With ωB97X-D3(BJ), we obtain for the gas-phase abstraction Si(CH3)3(N(CH3)2) + NH2 → Si(CH3)3(N(CH2)(CH3)) + NH3 a N-H distance (new bond in the second product) of 1.01 Å, a N-H Mayer bond order (new bond in the second product) of 1.00 and a Hirshfeld charge on the N in the second product of -0.33 e.